elemental silicon (C2/m, no. 12), uniaxial strain ∥ [100]: +1.2%
functional: PBEsol
lowest optical phonon at the zone centre (negative if imaginary): 67.46 cm⁻¹

RuMg (P4/mmm)
functional: PBEsol
lowest optical phonon at the zone centre (negative if imaginary): 202.5 cm⁻¹